Simulation summary

Task: estimate the r2SCAN result for Nb₆MoCr [I4/mmm].
Answer: volume 17 Å³/atom